compound & space group & case & theory & result & measured \\
\hline
Se2Ta & P6_3/mmc, No. 194 & at 4 GPa & optB88-vdW & density of states within about 0.2 eV of the Fermi level 0.829 states/eV per atom & - \\
CaNi2Ga2Al & Cmcm & - & GGA-PBE & lattice constant a 9.798 Å; lattice constant b 7.872 Å; lattice constant c 5.159 Å & - \\
YLu3Fe4O12 & Pm & - & r²SCAN & theoretical gap between filled and empty bands at the mesh's k-points, which can be wider than the band gap (0 if under 0.1 eV) 1.73 eV & - \\
θ-Al2O3 & - & -2% biaxial strain in the (001) plane & r²SCAN & theoretical band gap 5.67 eV & unstrained Al2O3 (θ, C2/m): band gap 7.4 eV \\